{"formula": "PdIrO4", "sg": "Cmmm, orthorhombic", "case": "+1.5% biaxial strain parallel to (001)", "xc": "M06-SX", "magnetic moment per atom [μB/atom]": 0.18}